{"compound": "PtCrTe2(11-20) surface", "space_group": "P-3m1, no. 164", "system": "t_film = 6.2 Å", "method": "PBEsol", "remark": "doubtful", "spin polarisation near the Fermi level [%]": -15.73}
{"compound": "Al2CuCo", "system": "(110) slab, ca. 10 Å thick", "method": "PBEsol", "remark": "doubtful", "spin polarisation near the Fermi level [%]": -16.74}
{"compound": "RuTiO4", "space_group": "Cmmm, no. 65", "system": "In_Ti, sublattice concentration 1/4", "method": "optB86b-vdW", "remark": "doubtful: the cells may be in different spin or electronic states, so their differences needn't come from the stated change", "spin polarisation near the Fermi level [%]": -5.45, "net spin moment of the cell [μB]": 0.960, "largest spin moment on one atom [μB]": 0.639}
{"compound": "NiFe4(0 0 1) surface", "space_group": "I4/mmm, no. 139", "system": "t_film = 14.2 Å", "method": "PBE", "spin polarisation near the Fermi level [%]": -64.02, "largest spin moment on one atom [μB]": 2.861}
{"compound": "Al2AgCo(1 1 0) surface", "space_group": "P4mm, no. 99", "system": "t_film = 9.0 Å", "method": "PBE", "remark": "doubtful", "spin polarisation near the Fermi level [%]": -26.72}
{"compound": "Au3Pd", "system": "(111) slab, thickness ≈ 9 Å, Fe substituted for the outermost Au", "method": "vdW-DF-cx", "spin polarisation near the Fermi level [%]": -49.11, "largest spin moment on one atom [μB]": 3.092}
{"compound": "CoCuAl", "space_group": "F-43m", "system": "Zn substituting for Co, 1 in 8", "method": "PBEsol", "remark": "doubtful", "spin polarisation near the Fermi level [%]": -29.57, "net spin moment of the cell [μB]": 2.984, "largest spin moment on one atom [μB]": 0.508}
{"compound": "CuCo(11-20) surface", "space_group": "P-6m2, no. 187", "system": "t_film = 7.4 Å", "method": "PBE", "remark": "doubtful", "spin polarisation near the Fermi level [%]": -72.40}
{"compound": "CuNi", "system": "(100) slab, thickness ≈ 8 Å, indexed as {111} in the underlying cubic cell, Ag substituted for the outermost Cu", "method": "WC", "spin polarisation near the Fermi level [%]": -52.13}
{"compound": "MnCo2Ge", "space_group": "Fm-3m", "system": "Ni substituting for Co, 25% Ni", "method": "PBE", "remark": "doubtful: the average over energy may be far from the value at the Fermi level itself, and can even change the other way", "spin polarisation near the Fermi level [%]": 6.50}
{"compound": "MnBi", "space_group": "P63/mmc", "system": "(10-10) surface, 11.0 Å film", "method": "PBEsol", "remark": "doubtful", "spin polarisation near the Fermi level [%]": -1.17}
{"compound": "SbVSe4", "space_group": "P2/m, no. 10", "system": "free-standing 2D crystal, 1L", "method": "optB86b-vdW", "remark": "doubtful", "spin polarisation near the Fermi level [%]": 35.42}
{"compound": "GdCuAs2", "space_group": "P4/nmm", "method": "r2SCAN", "remark": "doubtful", "spin polarisation near the Fermi level [%]": 1.07}
{"compound": "rock-salt NiO", "system": "Cu_Ni, 25% Cu doping", "method": "PBE", "remark": "not the ground state", "spin polarisation near the Fermi level [%]": -11.31}
{"compound": "Pt2FeMo(1 1 0) surface", "space_group": "P4/mmm, no. 123", "system": "t_film = 3.8 Å", "method": "PBE", "remark": "doubtful", "spin polarisation near the Fermi level [%]": -25.67}
{"compound": "beta-TiCl3", "system": "Zr_Ti, 25% Zr doping", "method": "LDA", "remark": "doubtful: the k-mesh, or the interpolation on it, may be too coarse", "spin polarisation near the Fermi level [%]": 29.78, "net spin moment of the cell [μB]": 0.582, "largest spin moment on one atom [μB]": 0.194}
{"compound": "AgNi(11-20) surface", "space_group": "P-6m2, no. 187", "system": "t_film = 6.7 Å", "method": "PBEsol", "spin polarisation near the Fermi level [%]": -65.66}
{"compound": "L12 Ni3Pt(1 1 1) surface", "space_group": "Pm-3m, no. 221", "system": "t_film = 6.3 Å", "method": "r2SCAN", "spin polarisation near the Fermi level [%]": -80.48, "largest spin moment on one atom [μB]": 1.054}
{"compound": "Cu", "system": "(001) film, about 14 Å thick, with Co for the outermost Cu", "method": "PBEsol", "spin polarisation near the Fermi level [%]": -60.45, "largest spin moment on one atom [μB]": 1.819}
{"compound": "Fe2AsI(11-20) surface", "space_group": "P-6m2, no. 187", "system": "t_film = 7.5 Å", "method": "PBEsol", "spin polarisation near the Fermi level [%]": -40.43, "largest spin moment on one atom [μB]": 2.483}
{"compound": "CoSbO4", "space_group": "I-4m2", "system": "(100) surface, 5.9 Å film", "method": "PBE", "remark": "doubtful", "spin polarisation near the Fermi level [%]": -63.29, "largest spin moment on one atom [μB]": 2.315}
{"compound": "NiAs-type CrSb", "space_group": "P63/mmc", "method": "r2SCAN", "remark": "doubtful: a reported test of magnetic order or of stability may not show what is said of it", "spin polarisation near the Fermi level [%]": 70.87}
{"compound": "NiCo(11-20) surface", "space_group": "R-3m, no. 166", "system": "t_film = 7.3 Å", "method": "LDA", "remark": "doubtful", "spin polarisation near the Fermi level [%]": -72.87}
{"compound": "FePt", "system": "(110) film, about 11 Å thick ({100} on the underlying cubic axes)", "method": "PBE", "remark": "doubtful", "spin polarisation near the Fermi level [%]": -43.86}